Q: What does r²SCAN give for Ca2Zn3Sn6 [Cmcm] (element: Sn)?
A: The range of ¹¹⁹Sn Mössbauer isomer shifts across sites is 0.40 mm/s and the ¹¹⁹Sn QS is 0.53 mm/s.